Computed values

Compound; Space group; Case; Method; Remark; Result; experiment
GaAlNP; Pmm2; +1% biaxial strain in the (001) plane, other dimensions held; GGA-PBE; -; "E_strained − E_unstrained 2.371 meV/atom; mean in-plane stress (negative in compression) 2.494 GPa"; -
SnSi3; P3m1; uniaxially strained by +1.6% along [11-20], zero transverse strain; LDA; -; "mean nearest-neighbor separation 2.413 Å; shortest center-to-vertex distance in the Si coordination polyhedron 2.355 Å; distance from Si to its farthest first-shell neighbor 2.587 Å"; -
InAlSb2; P-4m2; at 2 GPa; GW (G0W0@LDA); -; theoretical direct gap E_g,dir 1.574 eV; -
V2GaN MAX phase; -; -; CHGNet 0.3.0 (machine-learned potential); -; cell volume per atom 11.7 Å^3/atom; -
TiWSi4; Amm2; -3.6% uniaxial strain along [001], other dimensions held; r²SCAN; -; "mean nearest-neighbor separation 2.536 Å; shortest center-to-vertex distance in the Ti coordination polyhedron 2.597 Å; distance from Ti to its farthest first-shell neighbor 2.642 Å"; -
Mn2SSe; R-3m; +4.5% biaxial strain in the (0001) plane, other dimensions held; GGA-PBEsol; without LO-TO splitting; top zone-centre optical mode 220 cm^-1; -
HgMnTe2; Cm; -; HSE; -; magnetization M 0.00 Bohr magnetons per atom; -
TiNbN2; P4/mmm; uniaxially strained by +0.5% along [110]; GGA-PBE; -; mean transverse strain ε_trans -0.075 %; -
MnB2; P6/mmm; -; GGA-PBE; not the ground state; magnetization M 0.60 Bohr magnetons per atom; saturation moment per atom = 0.0833 μB (AlB2 type, bulk magnetic measurements)
AlN; -; uniaxially strained by +0.8% along [0001]; LDA; -; electron effective mass 0.31 m_0; -
HfZr3S8; P-43m; -; GGA-PBEsol; -; electron effective mass 0.36 m_0; -
PbNaO2; P4/mmm; -; LDA; -; "DOS near E_F (about ±0.2 eV) 0.180 states/eV per atom; mean Fermi velocity ⟨v_F⟩ 7.597 10⁵ m/s"; -
B1 CdS; -; -; LDA; -; bulk modulus 93 GPa; CdS (P63mc): bulk modulus = 62 GPa
rock-salt CsF; Fm-3m; +4.5% biaxial strain parallel to (001), zero out-of-plane strain; GGA-PBEsol; -; static ε_r 18.2; unstrained CsF (NaCl structure, Fm-3m): static permittivity = 8.22 (350 K)
InGaTe3; -; atomically thin sheet; HSE03; doubtful; E_vac − E_CBM 5.17 eV; -
BiGaO3; C2/m; uniaxially strained by +1.6% along [001], zero transverse strain; PBE+D4; -; "E_strained − E_unstrained 1.953 meV/atom; uniaxial stress (tension positive) 2.745 GPa"; -